Computed values

Crystal & Symmetry & Theory & Result \\
\hline
ordered NbAs$_{0.5}$P$_{0.5}$ & Pc, #7 & PET-OMAD-S (machine-learned potential) & transverse wave speed c$_T$ in a polycrystalline solid 3.353 km/s; Debye temperature Θ$_D$ from the average sound velocity 438.2 K \\
Al$_4$Ga$_3$As$_7$ & I$\bar{4}$m2, #119 & mTASK & hole effective mass (harmonic mean over directions) 0.247 mₑ \\